Computed values

Task: estimate the SevenNet-0 (machine-learned potential) result for Ba$_{4}$MgCd [P4/mmm].
Answer: elastic stiffness coefficient c$_{44}$ 4.23 GPa, Poisson's ratio (Voigt–Reuss–Hill average) 0.310, longitudinal sound speed in the polycrystalline material 2.284 km/s, shear sound speed (polycrystalline) 1.199 km/s and elastic Debye temperature θ$_{D}$ 110.0 K

Q: What does DFT-PBEsol give for SnPb$_{2}$SSe$_{2}$ [P$\bar{3}$m1]?
A: The elastic stiffness coefficient c$_{44}$ is 49.96 GPa, the Poisson's ratio (Voigt–Reuss–Hill average) is 0.263, the longitudinal sound speed in the polycrystalline material is 3.627 km/s, the shear sound speed (polycrystalline) is 2.057 km/s and the elastic Debye temperature θ$_{D}$ is 227.5 K.

Task: estimate the PET-OMat-S (machine-learned potential) result for Ni$_{2}$CuGa [I$\bar{4}$m2].
Answer: elastic stiffness coefficient c$_{44}$ 81.24 GPa, Poisson's ratio (Voigt–Reuss–Hill average) 0.354, longitudinal sound speed in the polycrystalline material 5.082 km/s, shear sound speed (polycrystalline) 2.418 km/s and elastic Debye temperature θ$_{D}$ 356.3 K

Q: What does PET-MAD-S 1.6 (machine-learned potential) give for ZnHfF$_{6}$ [R$\bar{3}$]?
A: The elastic stiffness coefficient c$_{44}$ is 30.60 GPa, the Poisson's ratio (Voigt–Reuss–Hill average) is 0.017, the longitudinal sound speed in the polycrystalline material is 2.853 km/s, the shear sound speed (polycrystalline) is 2.000 km/s and the elastic Debye temperature θ$_{D}$ is 266.0 K.

Q: What does Stillinger-Weber (force field) give for Zn$_{2}$Hg$_{2}$STe$_{3}$ [R3m]?
A: The elastic stiffness coefficient c$_{44}$ is 17.57 GPa, the Poisson's ratio (Voigt–Reuss–Hill average) is 0.342, the longitudinal sound speed in the polycrystalline material is 3.321 km/s, the shear sound speed (polycrystalline) is 1.627 km/s and the elastic Debye temperature θ$_{D}$ is 177.8 K.

Task: estimate the PET-MAD-S 1.6 (machine-learned potential) result for Pt$_{3}$Li$_{2}$ [P$\bar{3}$m1].
Answer: elastic stiffness coefficient c$_{44}$ 24.46 GPa and Poisson's ratio (Voigt–Reuss–Hill average) 0.306

Task: estimate the PET-OMAD-S (machine-learned potential) result for InAl$_{4}$N$_{5}$ [I$\bar{4}$].
Answer: elastic stiffness coefficient c$_{44}$ 139.5 GPa, Poisson's ratio (Voigt–Reuss–Hill average) 0.278, Vickers hardness (empirical model) 14.33 GPa, longitudinal sound speed in the polycrystalline material 8.483 km/s, shear sound speed (polycrystalline) 4.704 km/s and elastic Debye temperature θ$_{D}$ 694.4 K

Task: estimate the MACE-MPA-0 (machine-learned potential) result for BeCdZn$_{2}$Se$_{4}$ [R3m].
Answer: elastic stiffness coefficient c$_{44}$ 17.76 GPa, Poisson's ratio (Voigt–Reuss–Hill average) 0.325, longitudinal sound speed in the polycrystalline material 4.155 km/s, shear sound speed (polycrystalline) 2.117 km/s and elastic Debye temperature θ$_{D}$ 246.3 K

Q: What does MACE-MPA-0 (machine-learned potential) give for BaAg$_{2}$Zn [R$\bar{3}$m]?
A: The elastic stiffness coefficient c$_{44}$ is 10.79 GPa, the Poisson's ratio (Voigt–Reuss–Hill average) is 0.298, the longitudinal sound speed in the polycrystalline material is 2.808 km/s, the shear sound speed (polycrystalline) is 1.507 km/s and the elastic Debye temperature θ$_{D}$ is 166.5 K.

Task: estimate the PET-MAD-S 1.6 (machine-learned potential) result for YScSe$_{2}$ [R$\bar{3}$m].
Answer: elastic stiffness coefficient c$_{44}$ 63.34 GPa, Poisson's ratio (Voigt–Reuss–Hill average) 0.295, longitudinal sound speed in the polycrystalline material 4.837 km/s, shear sound speed (polycrystalline) 2.609 km/s and elastic Debye temperature θ$_{D}$ 309.3 K

Task: estimate the PET-OMat-S+D3(BJ) (machine-learned potential) result for Cd$_{4}$Zn$_{2}$STe$_{5}$ [P3m1].
Answer: elastic stiffness coefficient c$_{44}$ 12.57 GPa, Poisson's ratio (Voigt–Reuss–Hill average) 0.362, longitudinal sound speed in the polycrystalline material 3.277 km/s, shear sound speed (polycrystalline) 1.524 km/s and elastic Debye temperature θ$_{D}$ 162.7 K

Task: estimate the SevenNet-0 (machine-learned potential) result for Ir$_{4}$Cu$_{3}$ [R3].
Answer: elastic stiffness coefficient c$_{44}$ 41.66 GPa, Poisson's ratio (Voigt–Reuss–Hill average) 0.401, longitudinal sound speed in the polycrystalline material 4.113 km/s, shear sound speed (polycrystalline) 1.676 km/s and elastic Debye temperature θ$_{D}$ 236.9 K

Q: What does SevenNet-l3i5 (machine-learned potential) give for Mo$_{3}$Cu$_{2}$ [I4/mmm] (remark: doubtful: it relaxed to a cell whose proportions differ from the given one's by over 8%)?
A: The elastic stiffness coefficient c$_{44}$ is 86.91 GPa, the Poisson's ratio (Voigt–Reuss–Hill average) is 0.381, the longitudinal sound speed in the polycrystalline material is 5.565 km/s, the shear sound speed (polycrystalline) is 2.437 km/s and the elastic Debye temperature θ$_{D}$ is 334.9 K.

Q: What does PET-OMat-S (machine-learned potential) give for RbLiSnCl6 [P312]?
A: The elastic stiffness coefficient c$_{44}$ is 5.99 GPa, the Poisson's ratio (Voigt–Reuss–Hill average) is 0.297, the longitudinal sound speed in the polycrystalline material is 2.919 km/s, the shear sound speed (polycrystalline) is 1.569 km/s and the elastic Debye temperature θ$_{D}$ is 165.6 K.

Q: What does PET-MAD-S 1.6 (machine-learned potential) give for Ca$_{3}$PdAg$_{2}$ [P4/mmm]?
A: The elastic stiffness coefficient c$_{44}$ is 20.89 GPa, the Poisson's ratio (Voigt–Reuss–Hill average) is 0.326, the longitudinal sound speed in the polycrystalline material is 3.783 km/s, the shear sound speed (polycrystalline) is 1.921 km/s and the elastic Debye temperature θ$_{D}$ is 223.1 K.

Task: estimate the MACE-MPA-0 (machine-learned potential) result for LaZrPO6 [P312].
Answer: elastic stiffness coefficient c$_{44}$ 54.64 GPa, Poisson's ratio (Voigt–Reuss–Hill average) 0.314, longitudinal sound speed in the polycrystalline material 6.582 km/s, shear sound speed (polycrystalline) 3.425 km/s and elastic Debye temperature θ$_{D}$ 485.5 K